DFT results

compound  symmetry  case  method  tensile surface stress τ averaged over in-plane directions [N/m]
Ge3PrV  P63/mmc, hexagonal  (0001) face, outermost layer half a layer of V, subsurface PrGe3  DFT (r2SCAN)  0.2
La4Pt2Bi  Cmcm  (001) surface, ending in half a plane of LaBi over La  DFT (r2SCAN)  0.3
Cu4InSc  F-43m, cubic  (110) face, outermost layer half a layer of Cu, subsurface ScCu2In  DFT (r2SCAN)  1.4
BaP2Ru2  I4/mmm, tetragonal  (001) face, outermost layer half a layer of Ba, subsurface P  DFT (r2SCAN)  0.7